DFT results

When BaPbRuGe2 (I4mm) is calculated with PBEsol, the incompressibility is 80 GPa.
When ordered KTe₀.₇₅Se₀.₂₅ (Pm, No. 6) is calculated with PBEsol, the incompressibility is 17 GPa.
We ran r2SCAN on Lu₂AsO₂ (I4/mmm, No. 139) and found that its incompressibility is 88 GPa.
We ran Stillinger-Weber (force field) on Hg4Zn2Se5Te (P3m1) and found that its incompressibility is 56 GPa.